With SG4, we obtain for Cd2Hg3Se5 (space group I-4m2) (remark: doubtful: it includes the strain energy of another functional's geometry) a formation energy per atom of -0.32 eV atom⁻¹.

Calculations on Fe2Rh3Ge (space group P-3m1) with MS2 (remark: doubtful: it includes the strain energy of another functional's geometry) yield a formation energy per atom of -0.30 eV atom⁻¹.

With AM05, we obtain for CoSn (space group C2/m) (remark: doubtful: it includes the strain energy of another functional's geometry) a formation energy per atom of -0.15 eV atom⁻¹. When CoSn (P6/mmm) is measured, the formation enthalpy is -7 kcal/mol (298 K).

With GGA-PBEsol, we obtain for IrMn7 (space group Fm-3m) (+0.5% uniaxial strain along [001]) a N(E) within ~0.2 eV of EF of 1.519 states/eV per atom, a largest local spin magnetic moment μ_spin of 0.001 Bohr magnetons, a strain energy of 0.214 meV per atom and an axial stress under uniaxial loading (tensile positive) of 1.415 GPa.

Calculations on LaSn (space group Pm-3m) with PBEsol+U yield a volume per atom of 29.7 Å^3/atom.

With r2SCAN+D3(BJ), we obtain for hafnium(II) chloride (space group Fmm2) a calculated minimum direct band gap of 1.841 eV.

Calculations on SnAu2H8 (space group P-1) with DFT-LDA (remark: doubtful: the average over energy may be far from the value at the Fermi level itself, and can even change the other way) yield a N(E) within ~0.4 eV of EF of 0.052 states/eV per atom.

With HSE06 hybrid DFT, we obtain for ordered SnHf0.25Zr0.75S3 (space group Pm) an a-axis lattice constant of 9.501 angstrom, a cell parameter along the b axis of 3.716 angstrom, a lattice constant c of 14.25 angstrom, a ρ of 4.330 g/cm³, a mean NN distance of 2.554 angstrom and a lattice angle β of the conventional cell of 90.15 deg.

Calculations on Zr2GeP3 (space group P-4m2) with r2SCAN meta-GGA yield a formation energy per atom of -0.98 eV atom⁻¹.

Calculations on CsNa2VO4 (space group I-42m) with DFT-LDA (remark: doubtful: it includes the strain energy of another functional's geometry) yield a formation energy per atom of -2.38 eV atom⁻¹.

With GGA-PBEsol, we obtain for TaCu (space group P21/m) (remark: doubtful: it relaxed to a cell whose proportions differ from the given one's by over 8%) a N(E) within ~0.2 eV of EF of 0.677 states/eV per atom, an average vF of 3.669 10⁵ m/s, a Hill-averaged shear modulus GH of 58.87 GPa, a Hill Young's modulus EH of 160.3 GPa, a Poisson's ratio (Voigt–Reuss–Hill average) of 0.361 and a longitudinal sound speed in the polycrystalline material of 4.409 km s⁻¹.

With MACE-MPA-0 (machine-learned potential), we obtain for BaNb2O6 (space group Pbcn) a formation energy per atom of -2.92 eV atom⁻¹.

Calculations on ordered Rb0.5Cs2.5As (space group P3m1) with BEEF-vdW yield a N(E) within ~0.2 eV of EF of 0.709 states/eV per atom.

With HSE06 hybrid DFT, we obtain for InFeGaF6 (space group C2) (spins 90° spiral) a largest local spin magnetic moment μ_spin of 3.493 Bohr magnetons and a ΔE vs. the FM-start solution of -0.054 meV per Fe atom.

With GGA-PBEsol, we obtain for Ca2PtAu (space group Amm2) a N(E) within ~0.2 eV of EF of 0.348 states/eV per atom and an average vF of 6.788 10⁵ m/s.

Calculations on Al5Ga2P6As (space group R3m) with SevenNet-l3i5 (machine-learned potential) yield a volume per atom of 21.1 Å^3/atom.